Simulation summary

oxygen vacancy with incorporated hydrogen near the interface between amorphous Al$_2$O$_3$ and the amorphous InGa$_3$Zn$_2$O$_8$ beneath it, distance from interface 1 into the amorphous InGa$_3$Zn$_2$O$_8$: 0.3 Å; HISS (remark: one site in one model; a metastable level in HSE06; the passivant doesn't stay bonded at the defect; its depth differs with its charge; the same calculation in HSE06 missed its lab check); defect level (+2/+1) above E$_V$ of a-InGa$_3$Zn$_2$O$_8$ 1.28 eV